Compound; Case; Functional; Remark; ¹⁷O quadrupolar coupling constant C_Q [MHz]
low-density non-crystalline InGaZnO4 (mass density 5.24 g/cm³); "O atom (bonded to 2 Ga and 1 Zn; 2.91 Å from the defect) at an O vacancy (charge 0; the missing O was bonded to 2 Ga and 1 Zn; nearest metals Ga at 1.5 Å, Ga at 1.6 Å, Zn at 1.9 Å, Zn at 3.1 Å and Ga at 3.7 Å)"; HSE06 on r2SCAN geometries; "such values missed their lab check; a learned potential made the glass"; 5.67